{"compound": "amorphous SiO₂ surface with 4.1 fluorine atoms per square nanometer", "system": "etch step (*O)2SiF2 + CF2(g) → (*O)SiF2-CF2-*O (CF2 inserting into the Si-O back bond; once the site has reacted with 1 HF), initial bonds (Å) of one Si at the site: F 1.56, F 1.57, O 1.60, O 1.60, bond broken: 1.60 Å, cell area: 1.45 nm²", "method": "r2SCAN+rVV10", "remark": "one patch of a glass that a learned potential made; one site of one small amorphous model; the surface is metastable, as it has a lower form; charges from the smooth valence density", "q_Bader(TS) summed over the atoms from the gas [e]": -0.14, "total QTAIM charge of the gas-derived atoms with the reaction products adsorbed [e]": -0.11}